Calculated properties

formula & space group & system & method & median phonon mean free path for heat conduction [nm] & median group velocity of heat-carrying phonons [km s⁻¹] & median phonon lifetime (heat-carrying modes) [ps] \\
\hline
Nb2FeNiSn2 & I-42d, #122 & at 300 K & r²SCAN & 61 & 2.9 & 17 \\
MgZnTe2 & Cm & at 300 K & r2SCAN+rVV10 & 150 & 1.8 & 83 \\
Ba3Er2Cu2PtO10 & C2/m, #12 & at 600 K & r²SCAN & 17 & 2.4 & 5.5 \\
MgMn(CO3)2 & R-3 & at 600 K & r2SCAN+U & 7.5 & 3.5 & 2.0 \\